PET-OMat-S (machine-learned potential) predicts that Al2Co3V [P4/mmm, tetragonal] (uniaxially strained by +1.2% along [001]) (remark: without LO-TO splitting) has a highest phonon wavenumber at q = 0 (without LO–TO splitting) of 356 cm-1.

DFT (r2SCAN) gives Ni2CuAl3 [Cmmm] (at 10 GPa) (remark: without LO-TO splitting) a highest phonon wavenumber at q = 0 (without LO–TO splitting) of 385 cm-1.